DFT results

Compound, Symmetry, Case, Theory, Remark, Result
hexagonal close-packed Ru, -, (0001) plane strained biaxially by -1%, PBEsol, without LO-TO splitting, top optical phonon 266 cm⁻¹
W₂SSe₃, #12, [010]–[100] shear strain: +3%, GFN1-xTB (tight binding), -, calculated band gap 1.4 eV